DFT results

Zn$_{4}$Cd$_{3}$Te$_{7}$ (R3m, no. 160), copper replacing cadmium (site 2 of 3), site fraction 1/9
functional: r²SCAN+D3(BJ)
remark: doubtful: the moment doesn't fit the electron count, so bands are partly filled on this k-mesh
total spin moment per cell: 0.556 Bohr magnetons
largest local spin magnetic moment μ$_{spin}$: 0.113 Bohr magnetons

CuLa$_{2}$CsSe$_{4}$ (Cmcm, no. 63), neutral lanthanum interstitial, 32-atom host supercell
functional: DFT-PBEsol
total spin moment per cell: 1.062 Bohr magnetons
largest local spin magnetic moment μ$_{spin}$: 0.206 Bohr magnetons

MnAt$_{2}$ (C2/m, no. 12), neutral copper at an interstitial site, 36-atom host supercell
functional: rVV10
remark: doubtful
total spin moment per cell: 0.000 Bohr magnetons
largest local spin magnetic moment μ$_{spin}$: 4.459 Bohr magnetons

hexagonal gallium monotelluride, cobalt replacing tellurium, site fraction 1/16
functional: r²SCAN+rVV10
total spin moment per cell: 1.005 Bohr magnetons
largest local spin magnetic moment μ$_{spin}$: 1.732 Bohr magnetons

cubic caesium manganese chloride, neutral missing cesium atom, 40-atom host supercell
functional: DFT (LDA)
remark: doubtful
total spin moment per cell: 0.000 Bohr magnetons
largest local spin magnetic moment μ$_{spin}$: 4.061 Bohr magnetons

M-type yttrium orthotantalate, germanium replacing tantalum, site fraction 1/4
functional: DFT-PBEsol
total spin moment per cell: 1 Bohr magnetons
largest local spin magnetic moment μ$_{spin}$: 0.141 Bohr magnetons

Zn$_{3}$Mg$_{3}$S$_{4}$Se$_{2}$ (Cm, no. 8), aluminum replacing zinc (site 1 of 3), 11.1% Al-doped
functional: DFT-PBEsol
remark: doubtful
total spin moment per cell: 0.254 Bohr magnetons
largest local spin magnetic moment μ$_{spin}$: 0.026 Bohr magnetons

CuK$_{3}$C$_{4}$N$_{4}$ (R3c, no. 161), neutral lithium at an interstitial site, 24-atom host supercell
functional: DFT (r2SCAN)
total spin moment per cell: 1 Bohr magnetons
largest local spin magnetic moment μ$_{spin}$: 0.048 Bohr magnetons

ringwoodite (dimagnesium silicate), cadmium replacing silicon, 25% Cd-doped
functional: DFT (r2SCAN)
total spin moment per cell: 2 Bohr magnetons
largest local spin magnetic moment μ$_{spin}$: 0.425 Bohr magnetons

AlIn$_{5}$P$_{2}$As$_{4}$ (P3m1, no. 156), neutral missing arsenic atom (site 4 of 4), 48-atom host supercell
functional: DFT-PBEsol
remark: doubtful: the moment doesn't fit the electron count, so bands are partly filled on this k-mesh
total spin moment per cell: 0.556 Bohr magnetons
largest local spin magnetic moment μ$_{spin}$: 0.048 Bohr magnetons

Mn$_{3}$Co$_{2}$O$_{8}$ (C2/m, no. 12), neutral missing manganese atom (site 1 of 2), 26-atom host supercell
functional: HLE16
total spin moment per cell: 0.997 Bohr magnetons
largest local spin magnetic moment μ$_{spin}$: 3.588 Bohr magnetons

ZnN$_{6}$ (P1, no. 1), neutral silver at an interstitial site, 28-atom host supercell
functional: DFT (LDA)
total spin moment per cell: 0.999 Bohr magnetons
largest local spin magnetic moment μ$_{spin}$: 0.214 Bohr magnetons

Mg4TiSiO8 (C2/m), Al substituting for Si, 1 in 4
functional: DFT-PBEsol
total spin moment per cell: 0.983 Bohr magnetons
largest local spin magnetic moment μ$_{spin}$: 0.071 Bohr magnetons

beta-potassium tetrahydridoborate, tin replacing boron, site fraction 1/8
functional: DFT (LDA)
remark: doubtful: the moment doesn't fit the electron count, so bands are partly filled on this k-mesh
total spin moment per cell: 0.880 Bohr magnetons
largest local spin magnetic moment μ$_{spin}$: 0.251 Bohr magnetons

monoclinic aluminum orthoniobate (C2/m, no. 12), cadmium replacing niobium, site fraction 1/6
functional: DFT (r2SCAN)
total spin moment per cell: 3 Bohr magnetons
largest local spin magnetic moment μ$_{spin}$: 1.012 Bohr magnetons

Cr$_{5}$Ba$_{5}$O$_{14}$ (P$\bar{3}$m1, no. 164), tantalum replacing chromium (site 3 of 3), site fraction 1/5
functional: r²SCAN+rVV10
remark: not the ground state
total spin moment per cell: 11 Bohr magnetons
largest local spin magnetic moment μ$_{spin}$: 2.527 Bohr magnetons

lithium zinc orthophosphate (LiZnPO$_{4}$) (I$\bar{4}$, no. 82), tin replacing phosphorus, site fraction 1/5
functional: RS-DDH
total spin moment per cell: 1 Bohr magnetons
largest local spin magnetic moment μ$_{spin}$: 0.218 Bohr magnetons

Sr3Ti2RhO9 (P-3m1), V substituting for Ti, 1 in 6
functional: HISS
total spin moment per cell: 2 Bohr magnetons
largest local spin magnetic moment μ$_{spin}$: 0.420 Bohr magnetons

monoclinic ZrO2 (P21/c), W substituting for Zr, 1 in 8
functional: HLE16
total spin moment per cell: 2.001 Bohr magnetons

CsH2N (P1), neutral Cs vacancy, 52-atom cell
functional: SCAN+rVV10
total spin moment per cell: 1 Bohr magnetons
largest local spin magnetic moment μ$_{spin}$: 0.121 Bohr magnetons

AlGaRh$_{2}$Fe$_{2}$Ti$_{2}$ (P$\bar{4}$m2, no. 115), neutral antisite iron on the titanium sublattice (site 1 of 2), 32-atom host supercell
functional: DFT-PBEsol
remark: doubtful: the moment doesn't fit the electron count, so bands are partly filled on this k-mesh
total spin moment per cell: 4.222 Bohr magnetons
largest local spin magnetic moment μ$_{spin}$: 2.924 Bohr magnetons

AlGaNSb (Cc, no. 9), neutral missing antimony atom, 40-atom host supercell
functional: r²SCAN+D3(BJ)-ATM
total spin moment per cell: 1 Bohr magnetons
largest local spin magnetic moment μ$_{spin}$: 0.090 Bohr magnetons

Al$_{3}$Ga$_{5}$Se$_{4}$S$_{4}$ (P3m1, no. 156), antimony replacing sulfur (site 1 of 4), site fraction 1/12
functional: rVV10
remark: doubtful
total spin moment per cell: 0.115 Bohr magnetons
largest local spin magnetic moment μ$_{spin}$: 0.021 Bohr magnetons

GaAlPSb (P3m1), neutral Al vacancy (next to 1 P and 3 Sb), 48-atom cell
functional: TM
remark: doubtful
total spin moment per cell: 0.214 Bohr magnetons
largest local spin magnetic moment μ$_{spin}$: 0.014 Bohr magnetons

AlFe$_{2}$Ge (Fm$\bar{3}$m, no. 225), chromium replacing iron, site fraction 1/16
functional: TM
remark: doubtful
total spin moment per cell: 3.248 Bohr magnetons

GeS2 (I-42d), Be substituting for Ge, 1 in 10
functional: AM05
total spin moment per cell: 2 Bohr magnetons
largest local spin magnetic moment μ$_{spin}$: 0.257 Bohr magnetons

cubic calcium difluoride, copper replacing calcium, site fraction 1/16
functional: PBEsol+D3(BJ)
total spin moment per cell: 1 Bohr magnetons
largest local spin magnetic moment μ$_{spin}$: 0.714 Bohr magnetons

ZrS$_{2}$I$_{2}$, selenium replacing iodine in a sheet, site fraction 1/12
functional: r²SCAN+D3(BJ)
total spin moment per cell: 1 Bohr magnetons
largest local spin magnetic moment μ$_{spin}$: 0.565 Bohr magnetons

MnRb$_{4}$Br$_{6}$ (R$\bar{3}$c, no. 167), neutral missing rubidium atom (8-fold site), 44-atom host supercell
functional: DFT-PBEsol
total spin moment per cell: 19 Bohr magnetons
largest local spin magnetic moment μ$_{spin}$: 4.358 Bohr magnetons

K3PtH5 (P4/mbm), In substituting for Pt, 1 in 4
functional: AM05
total spin moment per cell: 0.996 Bohr magnetons
largest local spin magnetic moment μ$_{spin}$: 0.052 Bohr magnetons

Zn$_{2}$CdPbSe$_{4}$ (I$\bar{4}$, no. 82), silver replacing lead, site fraction 1/4
functional: DFT (r2SCAN)
remark: doubtful: the moment doesn't fit the electron count, so bands are partly filled on this k-mesh
total spin moment per cell: 0.759 Bohr magnetons
largest local spin magnetic moment μ$_{spin}$: 0.073 Bohr magnetons

In3Al5N8 (Cm), Sn substituting for Al (site 4 of 5), 1 in 10
functional: DFT (r2SCAN)
remark: doubtful
total spin moment per cell: 0.333 Bohr magnetons
largest local spin magnetic moment μ$_{spin}$: 0.049 Bohr magnetons